Simulation summary

SiSb (P63/mmc) / r2SCAN meta-GGA (remark: doubtful) / DOS near EF (about ±0.2 eV): 0.151 states/eV per atom / mean Fermi speed: 6.131 10⁵ m/s
Mo₂PtRh (Pmm2) / DFT-LDA / DOS near EF (about ±0.2 eV): 0.853 states/eV per atom
CHf₄N₃ (Pm3̄m), in the Nb₄CN₃ lattice / SCAN / DOS near EF (about ±0.2 eV): 0.245 states/eV per atom
MoS₂Te₂Ti, ultrathin sheet / DFT (PBE) / DOS near EF (about ±0.2 eV): 0.840 states/eV per atom
As₂BaHg₂ (I4/mmm), +1.2% [110] uniaxial strain / WC / DOS near EF (about ±0.2 eV): 0.211 states/eV per atom / ΔE vs. the undeformed cell: 0.536 meV atom⁻¹ / tension-positive uniaxial stress: 0.512 GPa
PtPdGeSi (Pm), +1.6% uniaxial strain along [100] / DFT (PBEsol) / DOS near EF (about ±0.2 eV): 0.274 states/eV per atom / ΔE vs. the undeformed cell: 1.605 meV atom⁻¹ / tension-positive uniaxial stress: 2.172 GPa
CdPb₃Te₄ (Pm3̄m) / r2SCAN meta-GGA (remark: doubtful: the k-mesh, or the interpolation on it, may be too coarse) / DOS near EF (about ±0.2 eV): 0.056 states/eV per atom
SSe₃VW, ultrathin sheet, in the WMoSSe₃ lattice / r2SCAN meta-GGA / DOS near EF (about ±0.2 eV): 0.600 states/eV per atom
RuSi₂ (Fm3̄m) / DFT (PBE) / DOS near EF (about ±0.2 eV): 0.726 states/eV per atom / mean Fermi speed: 5.708 10⁵ m/s
CsCl-type CdTm (Pm3̄m) / r2SCAN meta-GGA / DOS near EF (about ±0.2 eV): 3.908 states/eV per atom / mean Fermi speed: 1.025 10⁵ m/s / spin polarization near the Fermi level: -86.46 % / maximum atom-resolved spin moment: 1.465 μB
SSeTa, ultrathin sheet / DFT (PBE) / DOS near EF (about ±0.2 eV): 0.805 states/eV per atom / average in-plane Young's modulus Y2D: 95.27 N/m
MoTaTiW (Pmmn), -1.5% [100] uniaxial strain / DFT (PBEsol) / DOS near EF (about ±0.2 eV): 0.995 states/eV per atom / ΔE vs. the undeformed cell: 2.818 meV atom⁻¹ / tension-positive uniaxial stress: -3.626 GPa